First-principles data

at 0 K, r²SCAN+rVV10 predicts that ordered InAs0.25P0.75 (No. 121) has a largest clamped Pockels coefficient r of 3.04 pm/V, a clamped n³r in the best direction of 99.7 pm/V and a largest clamped n³r over the permittivity along the field of 7.58 pm/V.

at 0 K, r²SCAN predicts that Cu2S3SiTeZn (No. 8) has a largest clamped Pockels coefficient r of 3.61 pm/V, a largest clamped n³r over the permittivity along the field of 8.13 pm/V and a clamped n³r in the best direction of 81.7 pm/V.

at 0 K, r²SCAN predicts that CuPt-ordered Ga0.5Al0.5As has a largest clamped Pockels coefficient r of 2.11 pm/V, a largest clamped n³r over the permittivity along the field of 5.51 pm/V and a clamped n³r in the best direction of 65.1 pm/V.

at 0 K, r²SCAN+rVV10 predicts that O5Pb3Ti (No. 25) has a largest clamped Pockels coefficient r of 5.06 pm/V, a largest clamped n³r of 75.2 pm/V and a clamped n³r over the permittivity along the field in the best direction of 4.34 pm/V.